r2SCAN meta-GGA predicts that a (010) slab of Pd-Au-Sn compound PdAuSn₈ (space group #21) (film 5.8 angstroms in thickness) (remark: doubtful: it includes the strain energy of another functional's geometry) has a surface energy of 0.3 J/m².

DFT (PBEsol) predicts that the ordered Ba₀.₅Sr₀.₅Rh₂Ge₂ (010) surface (space group #12) (film 6.3 angstroms in thickness) has a surface energy of 1.4 J/m².